Simulation summary

r²SCAN gives MgHfZn17 (R3m) a worst-axis resistivity scaling figure of merit ρ0 × λ of 22.9 ×10⁻¹⁶ Ω m².
r²SCAN predicts that Ca5Ir (Pnma, no. 62) has a worst-axis resistivity scaling figure of merit ρ0 × λ of 31.8 ×10⁻¹⁶ Ω m².
r²SCAN predicts that CaCu2GaGe (Imm2, no. 44) has a worst-axis resistivity scaling figure of merit ρ0 × λ of 14.8 ×10⁻¹⁶ Ω m².
r²SCAN gives Ca2Sn3 (Cmce, no. 64) a worst-axis resistivity scaling figure of merit ρ0 × λ of 50.8 ×10⁻¹⁶ Ω m².
r²SCAN predicts that Ca3Mg2In2 (Immm, no. 71) has a worst-axis resistivity scaling figure of merit ρ0 × λ of 70.2 ×10⁻¹⁶ Ω m².
r²SCAN gives K3(CO3)2 (Pnnm) a worst-axis resistivity scaling figure of merit ρ0 × λ of 262 ×10⁻¹⁶ Ω m² and a spin polarization of the current of -100 %.
r²SCAN predicts that CrB-type SrGe (Cmcm) has a worst-axis resistivity scaling figure of merit ρ0 × λ of 94.3 ×10⁻¹⁶ Ω m².
r²SCAN gives FeNi3 (Pmmm, no. 47) a worst-axis resistivity scaling figure of merit ρ0 × λ of 10.7 ×10⁻¹⁶ Ω m² and a spin polarization of the current of 56 %.
r2SCAN+rVV10 predicts that ordered La3SnTe0.5Se1.5 (C2/m, no. 12) has a worst-axis resistivity scaling figure of merit ρ0 × λ of 33.0 ×10⁻¹⁶ Ω m².
r²SCAN gives La2Rh4Zn3 (Cmce, no. 64) a worst-axis resistivity scaling figure of merit ρ0 × λ of 35.4 ×10⁻¹⁶ Ω m².
r²SCAN gives La6RhPd3 (P21/c, no. 14) a worst-axis resistivity scaling figure of merit ρ0 × λ of 43.6 ×10⁻¹⁶ Ω m².
r²SCAN gives WNi12In3 (P4/mmm) a worst-axis resistivity scaling figure of merit ρ0 × λ of 75.3 ×10⁻¹⁶ Ω m² and a spin polarization of the current of 21 %.